DFT results

Calculations on one impact of a neutral 50 eV Ar atom on silanol-bearing (4.9 single SiOH per nm²) α-cristobalite SiO₂(101) given 4.9 HCl per nm² (incident along the normal, aimed at a point 0.1 Å from the highest Si atom, on a line that passes 1.42 Å from Cl 2.3 Å above the top and 0.07 Å from H 0.8 Å above the top, slab at 0 K) with r2SCAN molecular dynamics (remark: one trajectory, not a mean) yield a highest recoil energy among the slab's oxygen atoms of 6.08 eV, a highest recoil energy among the slab's hydrogen atoms of 1.24 eV and a highest recoil energy among the slab's chlorine atoms of 10.28 eV.